DFT results

ordered ZrSe1.5Te0.5 (P3m1, No. 156), at the lattice parameters of Pt2Se3Te by LDA (VWN) → N(E) within ~0.2 eV of EF 0.256 states/eV per atom
NbWB2 (Pmc21, No. 26) by DFT (r2SCAN) → N(E) within ~0.2 eV of EF 0.362 states/eV per atom
Lu2CrAuC (P4/mmm, No. 123), at 4 GPa by AM05 → N(E) within ~0.2 eV of EF 0.494 states/eV per atom, spin polarisation of the electronic states near the Fermi level 14.13 %
LaNiSn (P63/mmc, No. 194) by WC → N(E) within ~0.2 eV of EF 1.086 states/eV per atom
LaW2Si2C (P4/mmm, No. 123) by DFT (r2SCAN) → N(E) within ~0.2 eV of EF 0.366 states/eV per atom, ħω_p (directional average) 4.044 eV, unscreened plasma energy in the basal plane 4.315 eV, ωp ∥ c 3.441 eV, orientationally averaged ρλ figure of merit 16.27 10⁻¹⁶ Ω m², bulk resistivity × MFP, basal plane 14.76 10⁻¹⁶ Ω m²
Lu2RuNi3 (R-3m, No. 166), -3.6% biaxial (10-10) strain at constant perpendicular cell length by WC → N(E) within ~0.2 eV of EF 0.823 states/eV per atom, energy relative to the unstrained structure 47.53 meV/atom, average in-plane normal stress (+ tensile, − compressive) -16.42 GPa
Heusler Co2MnSb (Fm-3m), at 6 GPa by SCAN+rVV10 → N(E) within ~0.2 eV of EF 0.188 states/eV per atom, avg. Fermi velocity vF 8.453 10⁵ m/s, spin polarisation of the electronic states near the Fermi level 99.98 %, largest atomic spin magnetic moment 3.584 μ_B
Co2Sn3 (P-3m1, No. 164) by AM05+SOC → N(E) within ~0.2 eV of EF 0.513 states/eV per atom
AgBrCl (P21/m), +2% uniaxial strain along [010] by r2SCAN+D3(BJ) → N(E) within ~0.2 eV of EF 0.725 states/eV per atom, energy relative to the unstrained structure 1.507 meV/atom, uniaxial stress (tension positive) 0.927 GPa
BaLaTi2O5 (P4/mmm) by PBEsol+SOC → N(E) within ~0.2 eV of EF 0.376 states/eV per atom
Cu3Ag (P-6m2, No. 187) by WC → N(E) within ~0.2 eV of EF 0.315 states/eV per atom, avg. Fermi velocity vF 10.41 10⁵ m/s, Voigt–Reuss–Hill shear modulus 45.13 GPa, Young's modulus (Voigt–Reuss–Hill average) 122.8 GPa, C11 218.5 GPa, C12 138.6 GPa
Nb2N (P63/mmc, No. 194) by hybrid DFT (HSE06) → N(E) within ~0.2 eV of EF 0.448 states/eV per atom